With hybrid DFT (HSE06), we obtain for the (010) surface of Ca2CuGe2 [C2/m] (4.3 Å film) a calculated energy band gap of 0.00 eV.

With WC, we obtain for S_N in Ta₄Al₂CN [P3̄m1] (1 in 4) an electronic density of states near the Fermi level (within about 0.4 eV) of 0.371 states/eV per atom.

With DFT (PBEsol), we obtain for a (100) slab of RbK₂PtO₄ (rubidium potassium platinum oxide) [I4̄m2] (12.7 Å film) an electronic density of states near the Fermi level (within about 0.2 eV) of 1.512 states/eV per atom.

Calculations on Ti₂Mo₂Se₇Te [Pm] with r2SCAN+rVV10 yield an average distance from Mo to its 6 nearest neighbors of 2.569 Å.

Calculations on La_Ba in Ba₂CuO₃ (barium copper oxide) [Immm] (1 in 10) with r2SCAN+SOC (remark: doubtful: it includes the strain energy of another functional's geometry) yield a substitution energy of -1.95 eV.

Calculations on WVS₂Se₂ [P1] with DFT (r2SCAN) yield an electronic density of states near the Fermi level (within about 0.4 eV) of 0.501 states/eV per atom.

Calculations on a (001) slab of CsAu₂F₇ (cesium gold fluoride) [C2/c] (9.4 Å film) with HISS+SOC yield an electron affinity of 4.74 eV.

With DFT (PBEsol), we obtain for Ba₂YS₃ (barium yttrium sulfide) [C2/m] (remark: without LO-TO splitting) an ω_max(Γ) of 260 cm⁻¹.

With DFT (r2SCAN), we obtain for Si2As2O [Cmc21] a directional harmonic mean hole mass ⟨1/mh*⟩⁻¹ of 0.711 m0 and a median optical transition energy E_med of 4.811 eV.

With DFT (PBEsol), we obtain for Fr₄K₂I₃Cl₃ [P3̄m1] a mean atomic volume of 45.4 Å³/atom.

With PET-OMat-S (machine-learned potential), we obtain for the (11-20) surface of Cr3N [P6322] (9.2 Å film) a γ_surf of 2.67 J/m2.

Calculations on BeNi₂Si (beryllium nickel silicide) [P4/mmm] with DFT (PBEsol) yield an electronic density of states near the Fermi level (within about 0.4 eV) of 0.451 states/eV per atom.

Calculations on SrSnS₂ (strontium tin sulfide) [Cm] with DFT (r2SCAN) yield a mean atomic volume of 26.8 Å³/atom.

With hybrid DFT (HSE06), we obtain for v_C (q = 0) (site 4 of 6) in VSiC₂ [P3m1] (48-atom cell) an electronic density of states near the Fermi level (within about 0.4 eV) of 0.231 states/eV per atom.

Calculations on the Ti-Nb-Co compound TiNbCo₆ [Fm3̄m] with DFT-LDA yield an electronic density of states near the Fermi level (within about 0.4 eV) of 1.287 states/eV per atom.

With DFT (r2SCAN), we obtain for Tb2BiO2 [I4/mmm] an electronic density of states near the Fermi level (within about 0.2 eV) of 0.659 states/eV per atom, a spin polarization around the Fermi energy of -81.86 % and a maximum site-projected spin moment of 5.868 Bohr magnetons.